calcium tin nitride Ca3Sn2N2 (P21/m) by r2SCAN => volume-specific absorption cross-section σ_abs/V of a small sphere in H₂O (400–700 nm) 15 μm²/μm³, volume-specific absorption cross-section σ_abs/V of a small sphere in H₂O (700–1350 nm) 8.0 μm²/μm³
magnesium rhodium iridium germanide Mg4RhIrGe2 (P-6m2) by r2SCAN => volume-specific absorption cross-section σ_abs/V of a small sphere in H₂O (400–700 nm) 20 μm²/μm³, volume-specific absorption cross-section σ_abs/V of a small sphere in H₂O (700–1350 nm) 4.5 μm²/μm³
intermetallic La3Pd7Cu2 (R-3m) by r2SCAN => volume-specific absorption cross-section σ_abs/V of a small sphere in H₂O (400–700 nm) 14 μm²/μm³, volume-specific absorption cross-section σ_abs/V of a small sphere in H₂O (700–1350 nm) 4.6 μm²/μm³
thallium cadmium molybdenum fluoride Tl2CdMoF6 (Fm-3m) by r2SCAN+U => volume-specific absorption cross-section σ_abs/V of a small sphere in H₂O (400–700 nm) 14 μm²/μm³, volume-specific absorption cross-section σ_abs/V of a small sphere in H₂O (700–1350 nm) 22 μm²/μm³
intermetallic CaNiAl2 (Cmcm) by r2SCAN => volume-specific absorption cross-section σ_abs/V of a small sphere in H₂O (400–700 nm) 20 μm²/μm³, volume-specific absorption cross-section σ_abs/V of a small sphere in H₂O (700–1350 nm) 7.2 μm²/μm³
intermetallic CaYCu4 (Imm2) by r2SCAN => volume-specific absorption cross-section σ_abs/V of a small sphere in H₂O (400–700 nm) 23 μm²/μm³, volume-specific absorption cross-section σ_abs/V of a small sphere in H₂O (700–1350 nm) 4.7 μm²/μm³
hafnium aluminum carbide Hf3Al3C (Fd-3m) by r2SCAN => volume-specific absorption cross-section σ_abs/V of a small sphere in H₂O (400–700 nm) 12 μm²/μm³, volume-specific absorption cross-section σ_abs/V of a small sphere in H₂O (700–1350 nm) 6.3 μm²/μm³
intermetallic PdCuAg4 (C2/m) by r2SCAN => volume-specific absorption cross-section σ_abs/V of a small sphere in H₂O (400–700 nm) 30 μm²/μm³, volume-specific absorption cross-section σ_abs/V of a small sphere in H₂O (700–1350 nm) 3.4 μm²/μm³